Computed values

Q: What does PBEsol ΔSCF on r2SCAN+rVV10 geometries give for a Cl atom (bonded to 3 Ru of the surface; one of 2 alike) of the adsorbed product of the step WCl4* → WCl3* + Cl* (earlier: WCl5 dissociates at its bond to Cl) on bare (0001)-oriented ruthenium surface (surface coverage 0.99 nm⁻²) (remark: its lab check passed, but had no case like this; the product may have lower forms)?
A: The Fermi-referenced Cl 2p3/2 XPS binding energy calibrated to a single measured peak is 198.98 eV.

Q: What does PBEsol ΔSCF on r2SCAN+rVV10 geometries give for a Cl atom (in Cl3H3HfO4Ta; bonded to Hf; accepting an H bond from O; one of 3 alike) of the adsorbed product of the step Ta-O-H* + HfCl4 → Ta-O-HfCl3* + HCl (earlier: TaCl5 binds at O-H and loses Cl as HCl, then H2O replaces the grafted group's Cl with OH, releasing HCl (four times)) on hydroxylated α-cristobalite SiO₂(101) (single silanols, 4.9 OH/nm²) (surface coverage 0.61 nm⁻²) (remark: its lab check passed, but had no case like this; the product may have lower forms)?
A: The BE(Cl 2p3/2) relative to E_vac of the surface prior to adsorption (single-line experimental calibration) is 204.44 eV.